Simulation summary

[LDA] Ca-doped polar orthorhombic ZrO2 (Pca2₁) with Ca on 3.12% of cation sites and charge-compensating vacancies on 1.56% of O sites, (111) layer strained biaxially by +3%, random alloy modelled by a single Zr31CaO63 SQS, no domain walls, long axis as 1 and polarization direction as 3, fluorite taken as the nonpolar reference (remark: not checked against measurements): stiffness tensor element c44 = 64 GPa, stiffness tensor element c55 = 43 GPa, stiffness tensor element c66 = 75 GPa
[r²SCAN+rVV10] o-HfO2 (Pca2₁, polar), single-domain (101) epitaxial film at +1% in-plane biaxial strain, 1 ∥ long axis, 3 ∥ polarization defined relative to the fluorite phase (remark: not checked against measurements): stiffness tensor element c44 = 95 GPa, stiffness tensor element c55 = 93 GPa, stiffness tensor element c66 = 135 GPa
[PBEsol] polar orthorhombic (Pca21) Hf0.5Zr0.5O2 with Ge on 6.25% of the cation sites, stress-free, one quasi-random Hf15Zr15Ge2O64 cell, single domain, axis 1 the long one and 3 along the polarization as counted from fluorite (remark: not checked against measurements): stiffness tensor element c44 = 79 GPa, stiffness tensor element c55 = 66 GPa, stiffness tensor element c66 = 107 GPa
[r²SCAN+rVV10] Pca2₁ ZrO2 with Y on 3.12% and Nb on 3.12% of the cation sites, stress-free, one Zr30YNbO64 SQS, monodomain, 1 = long axis, 3 = polarization direction with fluorite as the nonpolar reference (remark: not checked against measurements): stiffness tensor element c44 = 86 GPa, stiffness tensor element c55 = 88 GPa, stiffness tensor element c66 = 124 GPa
[LDA] Sc-doped polar orthorhombic HfO2 (Pca2₁) with Sc on 6.25% of cation sites and charge-compensating vacancies on 1.56% of O sites, (001) layer strained biaxially by +3%, random alloy modelled by a single Hf30Sc2O63 SQS, no domain walls, long axis as 1 and polarization direction as 3, fluorite taken as the nonpolar reference (remark: not checked against measurements): stiffness tensor element c44 = 83 GPa, stiffness tensor element c55 = 68 GPa, stiffness tensor element c66 = 101 GPa
[PBEsol] Hf0.5Zr0.5O2 in the polar orthorhombic Pca2_1 structure with La replacing 6.25% and Al replacing 6.25% of the cations, charge-balanced by vacancies on 3.12% of the O sites, stress-free, one Hf14Zr14La2Al2O62 SQS, monodomain, 1 = long axis, 3 = polarization direction with fluorite as the nonpolar reference (remark: not checked against measurements; the polar phase is strongly distorted): stiffness tensor element c44 = 57 GPa, stiffness tensor element c55 = 47 GPa, stiffness tensor element c66 = 70 GPa
[PBEsol] ZrO2 in the polar orthorhombic Pca2_1 structure with Gd replacing 6.25% and Sc replacing 6.25% of the cations, charge-balanced by vacancies on 3.12% of the O sites, stress-free, one Zr28Gd2Sc2O62 SQS, monodomain, 1 = long axis, 3 = polarization direction with fluorite as the nonpolar reference (remark: not checked against measurements; a more distorted form of the stress-free polar phase is lower): stiffness tensor element c44 = 67 GPa, stiffness tensor element c55 = 64 GPa, stiffness tensor element c66 = 92 GPa
[r²SCAN+rVV10] Gd-doped polar orthorhombic ZrO2 (Pca2₁) with Gd on 6.25% of cation sites and charge-compensating vacancies on 1.56% of O sites, (111) layer strained biaxially by -1%, random alloy modelled by a single Zr30Gd2O63 SQS, no domain walls, long axis as 1 and polarization direction as 3, fluorite taken as the nonpolar reference (remark: not checked against measurements): stiffness tensor element c44 = 74 GPa, stiffness tensor element c55 = 79 GPa, stiffness tensor element c66 = 114 GPa
[r2SCAN] polar orthorhombic (Pca21) HfO2 with Co on 3.12% of the cation sites and compensating vacancies on 1.56% of the O sites, stress-free, one quasi-random Hf31CoO63 cell, single domain, axis 1 the long one and 3 along the polarization as counted from fluorite (remark: not checked against measurements): stiffness tensor element c44 = 90 GPa, stiffness tensor element c55 = 84 GPa, stiffness tensor element c66 = 125 GPa
[r2SCAN] Pb-doped polar orthorhombic ZrO2 (Pca2₁) with Pb on 6.25% of cation sites and charge-compensating vacancies on 3.12% of O sites, stress-free, one Zr30Pb2O62 SQS, monodomain, 1 = long axis, 3 = polarization direction with fluorite as the nonpolar reference (remark: not checked against measurements): stiffness tensor element c44 = 80 GPa, stiffness tensor element c55 = 73 GPa, stiffness tensor element c66 = 98 GPa
[PBEsol] Ba-doped polar orthorhombic Hf0.5Zr0.5O2 (Pca2₁) with Ba on 3.12% of cation sites and charge-compensating vacancies on 1.56% of O sites, (111) layer strained biaxially by +2%, random alloy modelled by a single Zr16Hf15BaO63 SQS, no domain walls, long axis as 1 and polarization direction as 3, fluorite taken as the nonpolar reference (remark: not checked against measurements): stiffness tensor element c44 = 76 GPa, stiffness tensor element c55 = 63 GPa, stiffness tensor element c66 = 97 GPa
[r2SCAN] La-doped polar orthorhombic Hf0.5Zr0.5O2 (Pca2₁) with La on 12.5% of cation sites and charge-compensating vacancies on 3.12% of O sites, (111) layer strained biaxially by 0%, random alloy modelled by a single Hf14Zr14La4O62 SQS, no domain walls, long axis as 1 and polarization direction as 3, fluorite taken as the nonpolar reference (remark: not checked against measurements): stiffness tensor element c44 = 67 GPa, stiffness tensor element c55 = 56 GPa, stiffness tensor element c66 = 76 GPa
[r²SCAN+rVV10] polar orthorhombic (Pca21) ZrO2 with N on 3.12% of the anion sites and F on 3.12% of the anion sites, cell and ions relaxed to zero stress, Zr32O60N2F2 cell, single-domain state, 1 along the long axis, 3 along P measured from the fluorite phase (remark: not checked against measurements): stiffness tensor element c44 = 85 GPa, stiffness tensor element c55 = 88 GPa, stiffness tensor element c66 = 121 GPa
[r2SCAN] Er-doped polar orthorhombic ZrO2 (Pca2₁) with Er on 6.25% of cation sites and charge-compensating vacancies on 1.56% of O sites, (001) layer strained biaxially by 0%, random alloy modelled by a single Zr30Er2O63 SQS, no domain walls, long axis as 1 and polarization direction as 3, fluorite taken as the nonpolar reference (remark: not checked against measurements): stiffness tensor element c44 = 80 GPa, stiffness tensor element c55 = 72 GPa, stiffness tensor element c66 = 107 GPa
[r²SCAN+rVV10] La-doped polar orthorhombic Hf0.5Zr0.5O2 (Pca2₁) with La on 6.25% of cation sites and charge-compensating vacancies on 1.56% of O sites, (111) layer strained biaxially by +2%, random alloy modelled by a single Hf15Zr15La2O63 SQS, no domain walls, long axis as 1 and polarization direction as 3, fluorite taken as the nonpolar reference (remark: not checked against measurements): stiffness tensor element c44 = 76 GPa, stiffness tensor element c55 = 61 GPa, stiffness tensor element c66 = 96 GPa
[PBEsol] polar orthorhombic (Pca21) Hf0.5Zr0.5O2 with Sr on 6.25% of the cation sites and compensating vacancies on 3.12% of the O sites, stress-free, one quasi-random Hf15Zr15Sr2O62 cell, single domain, axis 1 the long one and 3 along the polarization as counted from fluorite (remark: not checked against measurements): stiffness tensor element c44 = 81 GPa, stiffness tensor element c55 = 72 GPa, stiffness tensor element c66 = 99 GPa
[LDA] Hf0.5Zr0.5O2 in the polar orthorhombic Pca2_1 structure with Y replacing 6.25% and Gd replacing 6.25% of the cations, charge-balanced by vacancies on 3.12% of the O sites, stress-free, one Hf14Zr14Y2Gd2O62 SQS, monodomain, 1 = long axis, 3 = polarization direction with fluorite as the nonpolar reference (remark: not checked against measurements): stiffness tensor element c44 = 69 GPa, stiffness tensor element c55 = 67 GPa, stiffness tensor element c66 = 98 GPa
[r²SCAN+rVV10] La-doped polar orthorhombic HfO2 (Pca2₁) with La on 6.25% of cation sites and charge-compensating vacancies on 1.56% of O sites, (111) layer strained biaxially by 0%, random alloy modelled by a single Hf30La2O63 SQS, no domain walls, long axis as 1 and polarization direction as 3, fluorite taken as the nonpolar reference (remark: not checked against measurements): stiffness tensor element c44 = 92 GPa, stiffness tensor element c55 = 85 GPa, stiffness tensor element c66 = 120 GPa
[HSE06] ZrO2 in the polar orthorhombic Pca2_1 structure with La replacing 6.25% and Ge replacing 3.12% of the cations, charge-balanced by vacancies on 1.56% of the O sites, stress-free, one Zr29La2GeO63 SQS, monodomain, 1 = long axis, 3 = polarization direction with fluorite as the nonpolar reference (remark: not checked against measurements; the polar phase is strongly distorted): stiffness tensor element c44 = 52 GPa, stiffness tensor element c55 = 50 GPa, stiffness tensor element c66 = 75 GPa
[r2SCAN] Y-doped polar orthorhombic Hf0.5Zr0.5O2 (Pca2₁) with Y on 12.5% of cation sites and charge-compensating vacancies on 3.12% of O sites, (001) layer strained biaxially by 0%, random alloy modelled by a single Hf14Zr14Y4O62 SQS, no domain walls, long axis as 1 and polarization direction as 3, fluorite taken as the nonpolar reference (remark: not checked against measurements): stiffness tensor element c44 = 75 GPa, stiffness tensor element c55 = 60 GPa, stiffness tensor element c66 = 98 GPa
[HSE06] polar orthorhombic HfO2 (space group Pca2_1) with 12.5% of the cations replaced by Sc and 6.25% of the anions replaced by F, stress-free, one Hf28Sc4O60F4 SQS, monodomain, 1 = long axis, 3 = polarization direction with fluorite as the nonpolar reference (remark: not checked against measurements): stiffness tensor element c44 = 92 GPa, stiffness tensor element c55 = 85 GPa, stiffness tensor element c66 = 123 GPa
[r²SCAN+rVV10] Ga-doped polar orthorhombic Hf0.5Zr0.5O2 (Pca2₁) with Ga on 6.25% of cation sites and charge-compensating vacancies on 1.56% of O sites, stress-free, one Hf15Zr15Ga2O63 SQS, monodomain, 1 = long axis, 3 = polarization direction with fluorite as the nonpolar reference (remark: not checked against measurements): stiffness tensor element c44 = 76 GPa, stiffness tensor element c55 = 69 GPa, stiffness tensor element c66 = 107 GPa
[r²SCAN+rVV10] Sn-doped polar orthorhombic HfO2 (Pca2₁) with Sn on 18.8% of cation sites, stress-free, one Hf26Sn6O64 SQS, monodomain, 1 = long axis, 3 = polarization direction with fluorite as the nonpolar reference (remark: not checked against measurements): stiffness tensor element c44 = 94 GPa, stiffness tensor element c55 = 76 GPa, stiffness tensor element c66 = 129 GPa
[r²SCAN+rVV10] polar orthorhombic (Pca21) HfO2 with Ba on 3.12% of the cation sites and compensating vacancies on 1.56% of the O sites, (111) film at +1% biaxial strain, one quasi-random Hf31BaO63 cell, single domain, axis 1 the long one and 3 along the polarization as counted from fluorite (remark: not checked against measurements): stiffness tensor element c44 = 92 GPa, stiffness tensor element c55 = 84 GPa, stiffness tensor element c66 = 120 GPa
[HSE06] Sn-doped polar orthorhombic HfO2 (Pca2₁) with Sn on 12.5% of cation sites, stress-free, one Hf28Sn4O64 SQS, monodomain, 1 = long axis, 3 = polarization direction with fluorite as the nonpolar reference (remark: not checked against measurements): stiffness tensor element c44 = 95 GPa, stiffness tensor element c55 = 67 GPa, stiffness tensor element c66 = 123 GPa
[r2SCAN] polar orthorhombic Hf0.5Zr0.5O2 (space group Pca2_1) with 6.25% of the cations replaced by Y and 3.12% of the anions replaced by F, stress-free, one Hf15Zr15Y2O62F2 SQS, monodomain, 1 = long axis, 3 = polarization direction with fluorite as the nonpolar reference (remark: not checked against measurements): stiffness tensor element c44 = 88 GPa, stiffness tensor element c55 = 84 GPa, stiffness tensor element c66 = 121 GPa
[PBEsol] Yb-doped polar orthorhombic HfO2 (Pca2₁) with Yb on 6.25% of cation sites and charge-compensating vacancies on 1.56% of O sites, stress-free, one Hf30Yb2O63 SQS, monodomain, 1 = long axis, 3 = polarization direction with fluorite as the nonpolar reference (remark: not checked against measurements): stiffness tensor element c44 = 85 GPa, stiffness tensor element c55 = 82 GPa, stiffness tensor element c66 = 119 GPa
[PBEsol] Pca2₁ Hf0.5Zr0.5O2 with In on 12.5% and Nb on 12.5% of the cation sites, stress-free, one Hf12Zr12In4Nb4O64 SQS, monodomain, 1 = long axis, 3 = polarization direction with fluorite as the nonpolar reference (remark: not checked against measurements): stiffness tensor element c44 = 80 GPa, stiffness tensor element c55 = 76 GPa, stiffness tensor element c66 = 113 GPa
[r2SCAN] polar orthorhombic (Pca21) HfO2 with Sn on 6.25% of the cation sites, (111) film at +2% biaxial strain, one quasi-random Hf30Sn2O64 cell, single domain, axis 1 the long one and 3 along the polarization as counted from fluorite (remark: not checked against measurements): stiffness tensor element c44 = 90 GPa, stiffness tensor element c55 = 54 GPa, stiffness tensor element c66 = 110 GPa
[r²SCAN+rVV10] Sr-doped polar orthorhombic Hf0.5Zr0.5O2 (Pca2₁) with Sr on 6.25% of cation sites and charge-compensating vacancies on 3.12% of O sites, (001) layer strained biaxially by -2%, random alloy modelled by a single Hf15Zr15Sr2O62 SQS, no domain walls, long axis as 1 and polarization direction as 3, fluorite taken as the nonpolar reference (remark: not checked against measurements): stiffness tensor element c44 = 91 GPa, stiffness tensor element c55 = 87 GPa, stiffness tensor element c66 = 120 GPa
[r2SCAN] Hf0.5Zr0.5O2 in the polar orthorhombic Pca2_1 structure with Y replacing 3.12% and Ga replacing 3.12% of the cations, charge-balanced by vacancies on 1.56% of the O sites, stress-free, one Hf15Zr15YGaO63 SQS, monodomain, 1 = long axis, 3 = polarization direction with fluorite as the nonpolar reference (remark: not checked against measurements): stiffness tensor element c44 = 79 GPa, stiffness tensor element c55 = 73 GPa, stiffness tensor element c66 = 112 GPa
[r²SCAN+rVV10] polar orthorhombic (Pca21) HfO2 with Gd on 6.25% of the cation sites and compensating vacancies on 1.56% of the O sites, (001) film at -3% biaxial strain, one quasi-random Hf30Gd2O63 cell, single domain, axis 1 the long one and 3 along the polarization as counted from fluorite (remark: not checked against measurements): stiffness tensor element c44 = 96 GPa, stiffness tensor element c55 = 100 GPa, stiffness tensor element c66 = 147 GPa